Sr2InBiO2Te3 in Cm was studied in PBEsol (remark: doubtful: the gap is so narrow that the bands may be inverted), where its hole conductivity effective mass (directional harmonic mean) equals 0.409 m_0.
KHCl₂ in R3̄m was studied in HISS, where its lowest optical-branch frequency at the BZ center (negative for an imaginary mode) equals -152.0 1/cm.
WRh₂Al in P4/mmm (+1% (100) biaxial strain) was studied in mTASK, where its D(E) averaged from about 0.2 eV below to about 0.2 eV above EF equals 0.256 states/eV per atom and its ⟨vF⟩ equals 7.155 10⁵ m/s.
CuCrTe2 in Cm was studied in PBEsol (remark: not the ground state), where its D(E) averaged from about 0.4 eV below to about 0.4 eV above EF equals 0.349 states/eV per atom and its highest spin moment of any atom equals 2.736 μ_B.